Computed values

the bands' velocities (r²SCAN, with PBEsol's spin-orbit correction) predicts that Al5CuHfTi (space group Pmm2) (spin-orbit: if heavy) has a plasma energy in r2SCAN, with any correction for spin-orbit coupling of 4.84 eV.
the bands' velocities (r²SCAN, with PBEsol's spin-orbit correction) predicts that HfZrAl6 (space group I4/mmm) (spin-orbit: if heavy) has a plasma energy in r2SCAN, with any correction for spin-orbit coupling of 3.76 eV.
the bands' velocities (r²SCAN, with PBEsol's spin-orbit correction) gives CuSbSe (space group Pmn21) a plasma energy in r2SCAN, with any correction for spin-orbit coupling of 3.85 eV.
the bands' velocities (r²SCAN, with PBEsol's spin-orbit correction) predicts that Lu4As3Se (space group Cmmm) (spin-orbit: if heavy) has a plasma energy in r2SCAN, with any correction for spin-orbit coupling of 4.12 eV.
the bands' velocities (r²SCAN, with PBEsol's spin-orbit correction) predicts that Lu2ZrN3 (space group I4/mmm) (spin-orbit: if heavy) has a plasma energy in r2SCAN, with any correction for spin-orbit coupling of 5.52 eV.
the bands' velocities (r²SCAN, with PBEsol's spin-orbit correction) predicts that Ga2NbTaZn4 (space group P4/mmm) (spin-orbit: if heavy) has a plasma energy in r2SCAN, with any correction for spin-orbit coupling of 5.10 eV.
the bands' velocities (r²SCAN, with PBEsol's spin-orbit correction) predicts that AlBi2Rh3 (space group P-62m) (spin-orbit: if heavy) has a plasma energy in r2SCAN, with any correction for spin-orbit coupling of 4.67 eV.
the bands' velocities (r²SCAN, with PBEsol's spin-orbit correction) gives MgSbZr (space group I4/mmm) a plasma energy in r2SCAN, with any correction for spin-orbit coupling of 4.33 eV.
the bands' velocities (r²SCAN, with PBEsol's spin-orbit correction) gives ReV3W (space group I4mm) (spin-orbit: if heavy) a plasma energy in r2SCAN, with any correction for spin-orbit coupling of 5.90 eV.
the bands' velocities (r²SCAN, with PBEsol's spin-orbit correction) gives Co3Ge2Sn (space group P-62m) a plasma energy in r2SCAN, with any correction for spin-orbit coupling of 4.48 eV.
the bands' velocities (r²SCAN, with PBEsol's spin-orbit correction) gives Na2ScIn3Te6 (space group R-3m) (spin-orbit: if heavy) a plasma energy in r2SCAN, with any correction for spin-orbit coupling of 2.67 eV.
the bands' velocities (r²SCAN, with PBEsol's spin-orbit correction) predicts that Au4BaCa (space group P6/mmm) has a plasma energy in r2SCAN, with any correction for spin-orbit coupling of 4.43 eV.
the bands' velocities (r²SCAN, with PBEsol's spin-orbit correction) gives C2Hf3O (space group P-3m1) (spin-orbit: if heavy) a plasma energy in r2SCAN, with any correction for spin-orbit coupling of 4.89 eV.
the bands' velocities (r²SCAN, with PBEsol's spin-orbit correction) gives HfSbTa (space group Pnma) (spin-orbit: if heavy) a plasma energy in r2SCAN, with any correction for spin-orbit coupling of 2.49 eV.